DFT results

formula & symmetry & theory & magnetic moment per atom [μ_B/atom] \\
\hline
orthorhombic SrTcO3 & - & r2SCAN meta-GGA & 0.0 \\
CrTa2F12 & P-1, No. 2 & r2SCAN+U+rVV10 & 0.3 \\
MnPS3 & P-31m, No. 162 & r2SCAN+rVV10 & 0.0 \\
Cu3NiF6 & P-1, No. 2 & r2SCAN+U & 0.0 \\
BaMn(AsO4)2 & C2/m, No. 12 & r2SCAN+U & 0.0 \\
Na2CrCl4 & P21/c & r2SCAN+U & 0.0 \\
La13Gd3O24 & C2 & r2SCAN meta-GGA & 0.2 \\
Ba2YWO6 & C2/m, No. 12 & r2SCAN+U & 0.0 \\
FeTa2F12 & P-1 & r2SCAN+U+rVV10 & 0.3 \\
GdScS3 & Pnma, No. 62 & r2SCAN meta-GGA & 0.0 \\
LaMo3(BO3)4 & R32, No. 155 & r2SCAN+U & 0.0 \\
Sr3Ru2O7 & I4/mmm, No. 139 & r2SCAN meta-GGA & 0.3 \\
CoMn(PO4)2 & P2_1/m, No. 11 & r2SCAN+U & 0.0 \\
α-MnS & Fm-3m & r2SCAN meta-GGA & 0.0 \\
beta′-LiNiPO4 & - & r2SCAN+U & 0.0 \\
Sr3AgPtO6 & R-3c, No. 167 & r2SCAN meta-GGA & 0.0 \\
Ag2FeSnSe4 & Pmn21 & r2SCAN+rVV10 & 0.0 \\
CaCuMg30O32 & P4/mmm, No. 123 & r2SCAN meta-GGA & 0.0 \\
Co2P2O7 & P21/c & r2SCAN+U & 0.0 \\
BiFeSbO6 & P312 & r2SCAN+U & 0.5 \\
AlMoO(PO4)2 & P4/ncc & r2SCAN+U & 0.0 \\
CdI2-type CoI2 & - & r2SCAN+U+rVV10 & 0.0 \\
AgMn2InTe4 & I-42m & r2SCAN+rVV10 & 0.0 \\
LuCrO4 & I4_122, No. 98 & r2SCAN+U & 0.2 \\